Simulation summary

formula & symmetry & functional & remark & result & experiment \\
\hline
RbLaSe2(0001) grown on Cu3PSe4(010) & - & r2SCAN+rVV10 & - & work of separation W_sep 0.250 J/m²; minimum interfacial distance 3.39 Å; interface dipole Δ -2.16 eV & - \\
film of BiGaO3(001) on AlNbO4(20-1) & - & r2SCAN+rVV10 with HSE06 band edges & - & valence band step from the substrate to the film 0.00981 eV; conduction band step from the substrate to the film -2.16 eV & - \\
BaAl2O4(10-10) grown on MnTiO3(0001), coincidence cell 2 & - & r2SCAN+rVV10 & - & work of separation W_sep 2.26 J/m²; minimum interfacial distance 1.98 Å; interface dipole Δ 1.08 eV & - \\
CdBr2 on phosphorene & - & r2SCAN+rVV10 with HSE06 band edges & - & conduction band step from the bottom layer to the top layer 0.308 eV & - \\
TiN(100) grown on LaOF(101), coincidence cell 2 & - & r2SCAN+rVV10 & this method failed a lab check: work of separation & work of separation W_sep 0.728 J/m² & - \\
Fm-3m Pt(111) on Pmn21 Ag3AsS4(010) & - & r2SCAN+rVV10 & - & minimum interfacial distance 2.24 Å; interface dipole Δ 0.550 eV & - \\
Ag3PO4(110) grown on PbSe(110) & - & r2SCAN+rVV10 & - & work of separation W_sep 1.02 J/m²; minimum interfacial distance 2.45 Å; interface dipole Δ 0.181 eV & - \\
PtS(101) covered by V2C(110) & - & r2SCAN+rVV10 with HSE06 band edges & this method failed a lab check: a barrier's change between two metals on one substrate & n-type Schottky barrier height 0.820 eV; p-type Schottky barrier height 0.746 eV & - \\
film of BaSe(100) on PtF4(010) & - & r2SCAN+rVV10 with HSE06 band edges & - & valence band step from the substrate to the film 2.04 eV; conduction band step from the substrate to the film 1.40 eV & - \\
In0.5Ga0.5As/In0.1875Al0.5625Ga0.25As on In0.25Al0.75As(001) & - & HSE06 + SOC & - & conduction band step from the first layer to the second layer 0.659 eV; valence band step from the second layer to the first layer 0.368 eV; computed band gap E_g of the first layer 0.727 eV; computed band gap E_g of the second layer 1.75 eV & - \\
La contact to Ge(100) & - & DFT (r2SCAN) & - & interfacial energy per unit area (γ_int) -3.05 J/m² & - \\
Pt3Rh in contact with a-ZrO2 & - & DFT (r2SCAN) & a learned potential made the glass; this method failed a lab check: effective work function on HfO₂ & effective work function (EWF) 5.11 eV & - \\
InxGa1−xSb (x = 0.9375)–InxAl1−xSb (x = 0.8125) heterointerface on In0.8125Al0.1875Sb(001) & - & HSE06 + SOC & - & conduction band step from the first layer to the second layer 0.241 eV; valence band step from the second layer to the first layer 0.109 eV; computed band gap E_g of the first layer 0.0737 eV; computed band gap E_g of the second layer 0.423 eV & - \\
CsCl-type MnNi & - & DFT (r2SCAN) & - & largest atom-resolved magnetic moment 3.78 μB; magnetization 2.249 T; unsigned degree of spin polarisation at E_F 39 %; energy of the lowest non-ferromagnetic order relative to the ferromagnetic state 139 meV per magnetic atom & - \\
Ba2CaP2 & P21/c & r2SCAN+rVV10 & - & modulus of elasticity in shear 15 GPa; modulus of elasticity in tension 39 GPa & - \\
CoPt(001) grown on CaWO4(001) & - & r2SCAN+rVV10 & this method failed a lab check: work of separation & work of separation W_sep 1.19 J/m² & - \\
MgS(100) grown on BAs(110) & - & r2SCAN+rVV10 & - & work of separation W_sep 0.284 J/m²; minimum interfacial distance 2.01 Å; interface dipole Δ -1.04 eV & - \\
film of RbTmS2(0001) on AgAlSe2(101) & - & r2SCAN+rVV10 with HSE06 band edges & 4f levels left out & valence band step from the substrate to the film 1.96 eV; conduction band step from the substrate to the film 2.83 eV & - \\
Ru contact to CdS(0001) & - & r2SCAN with HSE06 band edges & this method failed a lab check: a barrier's change between two contacts on one III–V crystal; this method failed a lab check: a barrier's change between two nitrides or other such compounds on Si or Ge & n-type Schottky barrier height -0.362 eV; p-type Schottky barrier height 2.53 eV & Ru on CdS: Schottky barrier for electrons = 1.28 eV (in air) \\
IrO2(110) grown on WC(10-10) & - & r2SCAN+rVV10 & - & work of separation W_sep 2.40 J/m²; minimum interfacial distance 1.46 Å; contact potential across the interface 0.612 eV & - \\
V contact to AlSb(001) & - & DFT (r2SCAN) & - & interfacial energy per unit area (γ_int) 0.528 J/m² & - \\
film of Xe(100) on CaSe(100) & - & r2SCAN+rVV10 with HSE06 band edges & - & valence band step from the substrate to the film -3.46 eV; conduction band step from the substrate to the film 0.662 eV & - \\
film of trigonal La2O3(01-11) on LaN(100) & - & r2SCAN+rVV10 with HSE06 band edges & - & valence band step from the substrate to the film -2.65 eV; conduction band step from the substrate to the film 1.98 eV & - \\
Bi(0001)–monolayer BiOI interface & - & r2SCAN+rVV10 & - & rigid work of separation 0.272 J/m²; interlayer distance 3.23 Å; WF of the contact 4.22 eV; vacuum level with the sheet relative to that without it 0.210 eV & - \\
P42/mnm IrO2(100) on P21/c Sr2B2O5(001) & - & r2SCAN+rVV10 & this method failed a lab check: work of separation & work of separation W_sep 1.21 J/m² & - \\
MoC(10-10) grown on AlAs(110) & - & r2SCAN+rVV10 & this method failed a lab check: work of separation & work of separation W_sep 2.01 J/m² & - \\
P4/nmm SnO(001) on Pnma BaI2(100) & - & r2SCAN+rVV10 with HSE06 band edges & - & valence band step from the substrate to the film 2.46 eV; conduction band step from the substrate to the film -1.20 eV & - \\
GaF3(10-14) grown on Sr3SiO(100) & - & r2SCAN+rVV10 & - & work of separation W_sep 2.39 J/m²; minimum interfacial distance 2.25 Å; interface dipole Δ 3.94 eV & - \\
IrSb3(110) grown on Cu3TaS4(110) & - & r2SCAN+rVV10 & - & minimum interfacial distance 2.42 Å & - \\
Pm-3m TiRu(110) on F-43m ZnTe(110) & - & r2SCAN+rVV10 & - & minimum interfacial distance 2.52 Å; interface dipole Δ 0.927 eV & - \\
Pt(111) on SiO2(0001) (quartz type) & - & r2SCAN+rVV10 & - & interfacial distance 3.12 Å & - \\
AuAs2 & Pa-3 & DFT (r2SCAN) & - & V/N 20 A^3/atom & - \\